formula  system  functional  remark  total electron-impact ionization cross section at 10 eV [Å²]  total electron-impact ionization cross section at 12 eV [Å²]  total electron-impact ionization cross section at 15 eV [Å²]  total electron-impact ionization cross section at 20 eV [Å²]  total electron-impact ionization cross section at 30 eV [Å²]  total electron-impact ionization cross section at 50 eV [Å²]
gaseous FeCl2(CO)4  name: tetracarbonyldichloroiron  binary-encounter-Bethe (BEB) theory on G0W0 levels//ωB97X-D3(BJ)  not checked against measurements  0.0783  0.922  3.00  6.65  13.4  19.6
gaseous V(vinyl)Cl3  name: trichloro(vinyl)vanadium  binary-encounter-Bethe (BEB) theory on G0W0 levels//ωB97X-D3(BJ)  not checked against measurements  0.0170  0.331  2.69  7.13  13.1  17.8
gaseous GaCl2(NMe2)  name: dichloro(dimethylamido)gallium  binary-encounter-Bethe (BEB) theory on G0W0 levels//ωB97X-D3(BJ)  not checked against measurements  0.116  0.444  2.34  6.38  12.0  16.5
gaseous CHI3  name: triiodomethane  binary-encounter-Bethe (BEB) theory on G0W0 levels//ωB97X-D3(BJ)  not checked against measurements  0.269  2.47  5.95  10.7  16.1  19.0
gaseous AsCl2(NiPr2)  name: dichloro(diisopropylamino)arsine  binary-encounter-Bethe (BEB) theory on G0W0 levels//ωB97X-D3(BJ)  not checked against measurements  0.167  1.00  4.26  11.3  21.3  29.1
gaseous Se(OH)(OtBu)  name: (tert-butoxo)(hydroxo)selenium  binary-encounter-Bethe (BEB) theory on G0W0 levels//ωB97X-D3(BJ)  not checked against measurements  0.280  0.862  2.65  6.86  13.0  18.2
gaseous ZnO  name: zinc monoxide  binary-encounter-Bethe (BEB) theory on G0W0 levels//ωB97X-D3(BJ)  not checked against measurements; spin-contaminated  0.109  0.346  0.938  1.87  3.23  4.50
gaseous EtC≡CEt  name: 3-hexyne  binary-encounter-Bethe (BEB) theory on G0W0 levels//ωB97X-D3(BJ)  not checked against measurements  0.105  0.694  2.16  5.77  11.1  15.3